DFT results

According to PBEsol, Ag3Br3Cl2 in Cm has a DOS within ~0.4 eV of EF of 0.451 states/eV per atom and an energy of mixing ΔE_mix (reference states: Ag3Cl5 and Ag3Br5, both in space group C2/m) of 2.656 meV atom⁻¹.
According to r2SCAN+SOC, a neutral V-on-P antisite (9-fold site) in HfV6P4 in P-6m2 (33-atom cell) (remark: doubtful: the average over energy may be far from the value at the Fermi level itself, and can even change the other way) has a DOS within ~0.4 eV of EF of 0.836 states/eV per atom.
According to HSE06, a substitutional Zn impurity at the Ga site in intermetallic Sc4Pd2AuGa in R-3m, No. 166 (1 in 4) has a DOS within ~0.4 eV of EF of 0.496 states/eV per atom.
At the MS0 level, ScTiAg4 in P4/mmm shows a DOS within ~0.4 eV of EF of 0.386 states/eV per atom, a spin polarization P close to the Fermi level of 10.43 % and a highest spin moment of any atom of 0.702 μ_B.